Calculated properties

- GaRuO4 [P2/c], (11-1) surface: r2SCAN surface formation energy 1.05 J/m²
- Mg2Ag6Ga3 [P-1, triclinic], (-111) face: r2SCAN surface formation energy 0.85 J/m²
- Ca4Al2Si2O11 [C2, monoclinic], (31-1) face: r2SCAN surface formation energy 1.27 J/m²
- Cu8HfSn3S12 [P1, triclinic], (001) face: r2SCAN (remark: may be polar) surface formation energy 0.32 J/m²